Computed values

HF(a) → F(a) + H(a) on the Mo(110) surface predosed with carbon to a coverage of 11.6 atoms/nm², slab area 1.12 × 10⁻¹⁴ cm² per cell | rev-vdW-DF2 (remark: this method missed its lab check on clean surfaces' barriers; the surface itself rearranges; the layer rearranges into a lower form than its reference; the layer has a lower arrangement that the search missed; counts from the reactant's rearranged layer; the search may have missed a lower arrangement of the layer; may include a further rebuilding of the surface) | reverse activation barrier from the separately adsorbed products 2.20 eV